Calculated properties

| Crystal | Space group | System | Method | Energy of cleavage [J/m2] |
|---|---|---|---|---|
| ScCl3 | R-3 | sheet, 1 layer | PET-OMat-S+D3(BJ) (machine-learned potential) | 0.18 |